hydroxylated α-cristobalite SiO2(101) (single silanols, 4.9 OH/nm²), band of the O-H stretch of hydrogen-bonded OH bonded to Si (the lower in wavenumber of 2 such; one mode per cell) at the reacting site before the step Sn-O-H* + HfCl4 → Sn-O-HfCl3* + HCl (earlier: SnCl4 binds at O-H and loses Cl as HCl, then H2O replaces the grafted group's Cl with OH, releasing HCl (three times)), cell area 1.6 nm² by rev-vdW-DF2 -> average length of the stretching bonds 0.994 Å
Si(111) slab bearing a single chemisorbed OH on every top-layer atom, band of the Si-O stretch of OH bonded to Hf and Si (2 modes per cell) at the reacting site after the step O-H* + HfCl4 → O-HfCl3* + HCl, cell area 1.2 nm² by rev-vdW-DF2 (remark: an idealized termination; the product may have lower forms) -> average length of the stretching bonds 1.742 Å
β-Si3N4(0001) with 6.0 NH2 and 6.0 NH per nm², band of the antisymmetric Si-N stretch of N bonded to Hf and two Si (one mode per cell) at the reacting site after the step N-H* + HfCl4 → N-HfCl3* + HCl, 1.5 nm² cell by PBEsol (remark: the product may have lower forms) -> average length of the stretching bonds 1.708 Å